Calculated properties

Formula; System; Functional; Remark; ⁷¹Ga QCC (C_Q) [MHz]
a-InGaZnO₄ (low density, 5.24 g/cc); "Ga atom (bonded to 4 O; 3.38 Å from the defect) at an O vacancy holding two H (charge 0; as two H on metals; the missing O was bonded to 2 In and 2 Zn; nearest metals Zn at 2.1 Å, In at 2.2 Å, Zn at 2.6 Å, In at 3.2 Å and Ga at 3.4 Å)"; LAK on r2SCAN geometries; "such values missed their lab check; a learned potential made the glass; includes a lasting rearrangement of the glass"; 15.5